Within MACE-MPA-0 (machine-learned potential), a neutral Zn-on-Nb antisite (site 2 of 5) in ZnWNb14 (P4/mmm, No. 123) (32 atoms per supercell, pure elements as reference) is found to have a formation energy E_f of -0.1 eV.

A neutral Bi-on-Te antisite (site 5 of 10) in Ge2Bi2Te5 (P1) (36-atom cell, from the pure elements) was studied in HSE06 (remark: doubtful: it includes the strain energy of another functional's geometry), where its formation energy E_f equals 1.1 eV.

A neutral Ir vacancy in Zr3IrN (Cmcm) (30-atom cell, from the pure elements) was studied in r²SCAN, where its formation energy E_f equals 3.1 eV.

Within r²SCAN, a neutral native O interstitial in LuRa2SbO6 (Fm-3m, No. 225) (30 atoms per supercell, pure elements as reference) is found to have a formation energy E_f of 4.1 eV.

Within TM, a neutral native Nb interstitial in NbZnF6 (P312, No. 149) (24 atoms per supercell, pure elements as reference) (remark: doubtful: it includes the strain energy of another functional's geometry) is found to have a formation energy E_f of 0.6 eV.

Within HSE06, a neutral Ga vacancy in Ba3Ga2Si2 (Immm) (35-atom cell, from the pure elements) (remark: doubtful: it includes the strain energy of another functional's geometry) is found to have a formation energy E_f of 1.9 eV.

Within r²SCAN+D3(BJ), a neutral Nb-on-Na antisite in Na3NbSe4 (I-43m) (32-atom cell, from the pure elements) (remark: doubtful: it includes the strain energy of another functional's geometry) is found to have a formation energy E_f of 3.2 eV.

Within revTPSS, a neutral S vacancy (next to 2 Sn and 1 Zr) in Sn2ZrHfS8 (C2/m, No. 12) (24 atoms per supercell, pure elements as reference) (remark: doubtful: it includes the strain energy of another functional's geometry) is found to have a formation energy E_f of 1.4 eV.

A neutral Pt vacancy in Ag5Pt (P4/mmm, No. 123) (supercell of 24 atoms, under platinum-rich conditions) was studied in SevenNet-0 (machine-learned potential), where its formation energy E_f equals 0.9 eV.

A neutral Bi vacancy in BiUTe (P4/nmm, No. 129) (24 atoms per supercell, pure elements as reference) was studied in MACE-MPA-0 (machine-learned potential), where its formation energy E_f equals 0.7 eV.

Within r²SCAN, a neutral Na vacancy in HgNaCsS2 (C2/m, No. 12) (30 atoms per supercell, pure elements as reference) is found to have a formation energy E_f of 3.4 eV.

Within r²SCAN, a neutral Hf-on-Ta antisite (site 1 of 3) in V4Ta3HfC8 (Pm, No. 6) (32 atoms per supercell, pure elements as reference) is found to have a formation energy E_f of -0.6 eV.

A neutral Si vacancy (next to 3 Ge and 1 Sn) in Sn2SiGe2 (P1, No. 1) (30 atoms per supercell, pure elements as reference) was studied in HSE06 (remark: doubtful: it includes the strain energy of another functional's geometry), where its formation energy E_f equals 1.1 eV.

A neutral Pd-on-Ca antisite in PdRhYCa (F-43m, No. 216) (32 atoms per supercell, pure elements as reference) was studied in vdW-DF2 (remark: doubtful: it includes the strain energy of another functional's geometry), where its formation energy E_f equals 0.5 eV.

A neutral interstitial Li atom in HgSn2MgTe4 (P2/m, No. 10) (32 atoms per supercell, pure elements as reference) was studied in BLYP (remark: doubtful: it includes the strain energy of another functional's geometry), where its formation energy E_f equals -0.5 eV.

A neutral Ta vacancy (site 3 of 5) in NbTa11 (C2/m, No. 12) (supercell of 36 atoms, under tantalum-rich conditions) was studied in r²SCAN, where its formation energy E_f equals 3.2 eV.

A neutral Ge vacancy in Zn2BaGeSi (I4mm, No. 107) (25 atoms per supercell, pure elements as reference) was studied in r²SCAN, where its formation energy E_f equals 1.8 eV.

Within r²SCAN, a neutral interstitial B atom in Cu3NiSr2Si2 (P3m1, No. 156) (32 atoms per supercell, pure elements as reference) is found to have a formation energy E_f of 1.4 eV.

Within PBEsol, a neutral native Ag interstitial in Ag2Te3Mo3O16 (C2, No. 5) (24 atoms per supercell, pure elements as reference) is found to have a formation energy E_f of 2.0 eV.

Within r²SCAN, a neutral Ag vacancy (site 3 of 3) in Cu4Ag5 (P-3m1, No. 164) (supercell of 36 atoms, under copper-rich conditions) is found to have a formation energy E_f of 0.9 eV.

A neutral Sc-on-Pt antisite in ZnPt2IrSc4 (R-3m, No. 166) (32 atoms per supercell, pure elements as reference) was studied in PBEsol, where its formation energy E_f equals 3.1 eV.

A neutral Ga vacancy (site 1 of 4) in Al2Ga4P5As (P3m1, No. 156) (36 atoms per supercell, pure elements as reference) was studied in LDA (remark: doubtful: it includes the strain energy of another functional's geometry), where its formation energy E_f equals 4.3 eV.

A neutral Ga vacancy (site 2 of 3) in Ga4PdPt3Ba2 (C222, No. 21) (30 atoms per supercell, pure elements as reference) was studied in r²SCAN+SOC (remark: doubtful: it includes the strain energy of another functional's geometry), where its formation energy E_f equals 1.5 eV.

A neutral interstitial N atom in Al3PdLa3Si2 (P31m, No. 157) (27 atoms per supercell, pure elements as reference) was studied in HSE06 (remark: doubtful: it includes the strain energy of another functional's geometry), where its formation energy E_f equals -1.4 eV.

A neutral Sb vacancy (site 3 of 3) in Ni3RhCa2Sb4 (P-4m2, No. 115) (30 atoms per supercell, pure elements as reference) was studied in r²SCAN+rVV10, where its formation energy E_f equals 3.3 eV.

Within MACE-MPA-0 (machine-learned potential), a neutral Ag vacancy in Hf2ZrAgN (P4/mmm) (30-atom cell, from the pure elements) is found to have a formation energy E_f of 2.4 eV.

A neutral Ta vacancy in W2TaTi2N5 (P3m1, No. 156) (40 atoms per supercell, pure elements as reference) was studied in MACE-MPA-0 (machine-learned potential), where its formation energy E_f equals 1.8 eV.

A neutral Cd vacancy in PdCd (P4/mmm) (32-atom cell, Pd-rich) was studied in PBEsol, where its formation energy E_f equals 1.2 eV.

A neutral interstitial H atom in Ni3Pt4CoSi4 (Pm, No. 6) (24 atoms per supercell, pure elements as reference) was studied in PBEsol, where its formation energy E_f equals 0.8 eV.

A neutral Zn vacancy in a sheet of ZnPbTe2 (36 atoms per supercell, pure elements as reference) was studied in r²SCAN, where its formation energy E_f equals 1.9 eV.

Within optB88-vdW, a neutral interstitial B atom in AgPd2Sc2 (P4/mbm, No. 127) (30 atoms per supercell, pure elements as reference) (remark: doubtful: it includes the strain energy of another functional's geometry) is found to have a formation energy E_f of 1.2 eV.

A neutral Ru-on-Ni antisite (site 2 of 3) in Al4Ni3Ru3Nb2 (P1, No. 1) (36 atoms per supercell, pure elements as reference) was studied in optPBE-vdW (remark: doubtful: it includes the strain energy of another functional's geometry), where its formation energy E_f equals -0.3 eV.